We ran HSE06 with spin–orbit coupling on positive charge carriers (holes) in rhombohedral PtCaSr3O6 [R-3c, #167] (remark: The holes are so heavy that they may hop rather than move in bands, which the calculation assumes) and found that its Seebeck coefficient at 600 K (doping 1e+18 per cm³) is 779 μV/K, its Seebeck coefficient at 600 K (doping 1e+19 per cm³) is 581 μV/K, its Seebeck coefficient at 600 K (doping 1e+20 per cm³) is 382 μV/K and its Seebeck coefficient at 600 K (doping 1e+21 per cm³) is 180 μV/K.
When conduction-band electrons in orthorhombic ZnSr2S3 [Pnma, #62] is calculated with HSE06 with spin–orbit coupling, the Seebeck coefficient at 600 K (doping 1e+18 per cm³) is -500 μV/K, the Seebeck coefficient at 600 K (doping 1e+19 per cm³) is -305 μV/K and the Seebeck coefficient at 600 K (doping 1e+20 per cm³) is -133 μV/K.